Simulation summary

PtIn2 (Fm-3m), +3% shear strain between [110] and [001]
functional: LDA (VWN)
mean density of states in a window of roughly ±0.2 eV centred on E_F: 0.388 states/eV per atom
mean magnitude of the group velocity on the Fermi surface: 11.04 10⁵ m/s

HfZrHg2 (P4mm)
functional: rev-vdW-DF2
mean density of states in a window of roughly ±0.2 eV centred on E_F: 0.939 states/eV per atom
mean magnitude of the group velocity on the Fermi surface: 3.568 10⁵ m/s

ScPdCuGe2 (I-4m2), -2.4% biaxial strain in the (001) plane
functional: WC
mean density of states in a window of roughly ±0.2 eV centred on E_F: 0.379 states/eV per atom
strain energy E_s: 8.890 meV per atom
mean biaxial stress (tension positive): -3.606 GPa

Ga2AlNAs2 (P3m1), using the In2AlNAs2 cell parameters
functional: SG4
mean density of states in a window of roughly ±0.2 eV centred on E_F: 0.127 states/eV per atom

A15 tungsten, (110)-plane biaxial strain: +2.4%, cell clamped out of plane
functional: HSE06
mean density of states in a window of roughly ±0.2 eV centred on E_F: 0.260 states/eV per atom
strain energy E_s: 40.06 meV per atom
mean biaxial stress (tension positive): 15.87 GPa

WCuAl (Imma), using the TaCuAl cell parameters
functional: LDA
mean density of states in a window of roughly ±0.2 eV centred on E_F: 0.360 states/eV per atom

Y2Co4AlGa3 (Amm2)
functional: PBEsol
mean density of states in a window of roughly ±0.2 eV centred on E_F: 0.632 states/eV per atom
modulus of rigidity (Hill average): 46.09 GPa
VRH Young's modulus: 123.0 GPa
Poisson's ratio (Voigt–Reuss–Hill average): 0.334
longitudinal sound speed in the polycrystalline material: 5.173 km s⁻¹
shear sound speed (polycrystalline): 2.582 km s⁻¹

Hf4N (Pm-3m), under uniaxial strain of -0.75% in the [001] direction
functional: SCAN+rVV10
mean density of states in a window of roughly ±0.2 eV centred on E_F: 0.813 states/eV per atom
strain energy E_s: 0.584 meV per atom
σ_uniaxial (tensile > 0): -1.436 GPa

Sr2CuO4 (I4/mmm)
functional: MS-PBEl
mean density of states in a window of roughly ±0.2 eV centred on E_F: 0.311 states/eV per atom

Ti2Nb2CN3 (P4mm)
functional: HSE06
mean density of states in a window of roughly ±0.2 eV centred on E_F: 0.318 states/eV per atom

La2NiZn (Amm2)
functional: HSE06
mean density of states in a window of roughly ±0.2 eV centred on E_F: 0.694 states/eV per atom
mean magnitude of the group velocity on the Fermi surface: 2.471 10⁵ m/s

Ta2VN3 (Cm), using the Ta2NbN3 cell parameters
functional: LDA
mean density of states in a window of roughly ±0.2 eV centred on E_F: 0.092 states/eV per atom

antiperovskite Mn3AgN (Pm-3m)
functional: PBEsol
remark: not the ground state
mean density of states in a window of roughly ±0.2 eV centred on E_F: 0.928 states/eV per atom
spin polarization ratio near the Fermi energy: -16.11 %
maximum site-projected spin moment: 2.260 μ_B
experimental value: ordered moment 3.1 μB (for Mn)

Sr2CaAl (P4mm)
functional: r2SCAN+SOC
mean density of states in a window of roughly ±0.2 eV centred on E_F: 0.868 states/eV per atom

Mg2AuZn3 (R-3m)
functional: AM05
mean density of states in a window of roughly ±0.2 eV centred on E_F: 0.260 states/eV per atom

Al3Ni2 (Immm), biaxially strained by +2% in the (100) plane
functional: LDA
mean density of states in a window of roughly ±0.2 eV centred on E_F: 0.434 states/eV per atom

Ti4PdAg3 (P4/mmm)
functional: HSE12s
mean density of states in a window of roughly ±0.2 eV centred on E_F: 1.033 states/eV per atom

hexagonal Pd2Ge
functional: HSE12
mean density of states in a window of roughly ±0.2 eV centred on E_F: 0.173 states/eV per atom

Ru3Pt2Ni (P4/mmm), (100)-plane biaxial strain: +1.5%, cell clamped out of plane
functional: WC
mean density of states in a window of roughly ±0.2 eV centred on E_F: 1.393 states/eV per atom

Ca3AuSn2 (P4/mmm)
functional: optB86b-vdW
mean density of states in a window of roughly ±0.2 eV centred on E_F: 0.476 states/eV per atom

Hf2VS3Se3 (P3m1), on the lattice of Hf2SnS3Se3
functional: rVV10
mean density of states in a window of roughly ±0.2 eV centred on E_F: 0.483 states/eV per atom
spin polarization ratio near the Fermi energy: 85.40 %
maximum site-projected spin moment: 1.367 μ_B

epsilon-tricobalt nitride, biaxially strained by -0.75% in the (11-20) plane
functional: PBEsol
mean density of states in a window of roughly ±0.2 eV centred on E_F: 1.201 states/eV per atom
spin polarization ratio near the Fermi energy: -41.51 %
maximum site-projected spin moment: 0.829 μ_B
strain energy E_s: 1.246 meV per atom
mean biaxial stress (tension positive): -2.972 GPa

TaSi (Pnma), -1% uniaxial strain along [001]
functional: PBEsol
mean density of states in a window of roughly ±0.2 eV centred on E_F: 0.532 states/eV per atom
strain energy E_s: 1.706 meV per atom
σ_uniaxial (tensile > 0): -3.601 GPa

beta-nickel monoaluminide
functional: LDA
mean density of states in a window of roughly ±0.2 eV centred on E_F: 0.396 states/eV per atom
mean magnitude of the group velocity on the Fermi surface: 7.262 10⁵ m/s

LiO8 (Cm), at 3 GPa
functional: PBEsol
mean density of states in a window of roughly ±0.2 eV centred on E_F: 0.263 states/eV per atom

primitive-mixed CuAu copper zinc tin sulfide, biaxially strained by -1.2% in the (001) plane
functional: rVV10
mean density of states in a window of roughly ±0.2 eV centred on E_F: 0.109 states/eV per atom
strain energy E_s: 1.526 meV per atom
mean biaxial stress (tension positive): -0.949 GPa

Ti5Mo (Cmmm)
functional: rVV10
mean density of states in a window of roughly ±0.2 eV centred on E_F: 1.441 states/eV per atom

Ti3Ge4Si2 (C222)
functional: HSE06
mean density of states in a window of roughly ±0.2 eV centred on E_F: 0.343 states/eV per atom

Y2AlAg (Fm-3m)
functional: HSE06
mean density of states in a window of roughly ±0.2 eV centred on E_F: 0.489 states/eV per atom
mean magnitude of the group velocity on the Fermi surface: 4.218 10⁵ m/s

MnAuNi (I4mm)
functional: BLYP
remark: not the ground state
mean density of states in a window of roughly ±0.2 eV centred on E_F: 0.666 states/eV per atom
mean magnitude of the group velocity on the Fermi surface: 3.685 10⁵ m/s
spin polarization ratio near the Fermi energy: -35.18 %
maximum site-projected spin moment: 3.603 μ_B

LaSc2Ga3 (P4/mmm), biaxially strained by -0.8% in the (001) plane
functional: WC
mean density of states in a window of roughly ±0.2 eV centred on E_F: 0.518 states/eV per atom

B2 PdIn
functional: AM05
mean density of states in a window of roughly ±0.2 eV centred on E_F: 0.337 states/eV per atom
mean magnitude of the group velocity on the Fermi surface: 10.24 10⁵ m/s